crystal & symmetry & system & theory & remark & result \\
\hline
fluorite calcium fluoride & - & vanadium at an interstitial site, at the lowest point of the migration energy curve & r2SCAN & depends on the cell's size; the supercell may bias an open shell's anisotropy; not checked against measurements & lowest diagonal component of the elastic dipole tensor in its principal axes, for charge state +2 and a Fermi level at the valence band edge (positive if it swells the crystal) 8.9 eV; P$_2$ (principal elastic dipole components ordered P$_1$ ≤ P$_2$ ≤ P$_3$, positive = expansive), q = +2, E$_F$ = E$_{VBM}$ 8.9 eV; maximum principal elastic dipole, charge +2, E$_F$ − E$_{VBM}$ = 0 (positive for expansion) 16.4 eV \\
a-InGaZnO (In:Ga:Zn = 1:3:6) & - & O atom (neighbours Zn at 2.04 Å (which has 4 O), Ga at 2.07 Å (5 O), In at 2.17 Å (5 O), In at 2.24 Å (6 O)), quenched, defect-free, sample ID 6 & LAK ΔSCF on r2SCAN geometries & not checked against measurements; a learned potential made the glass & ΔBE(O 1s) relative to the O mean in the defect-free film -0.27 eV \\
CNTi$_2$ & I4$_1$/amd, tetragonal & Cl at a vacancy trap on the Ti sublattice, Cl next to 5 Ti and 4 C and 5 N, host C displaced off the lattice sites, including the vacancy's formation, Cl taken from Cl2 gas, removed Ti referred to the pure element & r2SCAN & not checked against measurements & dissolution energy neglecting zero-point vibrations 6.59 eV; ZPE-corrected solution energy 6.64 eV \\
gas-phase dissociation MoO2H(iPr-amd) → MoO2H + iPr-amd & - & iPr-amd: N,N'-diisopropylacetamidinato & r2SCAN-D4//ωB97X-D3(BJ) & not checked against measurements & BDE at 0 K 4.50 eV \\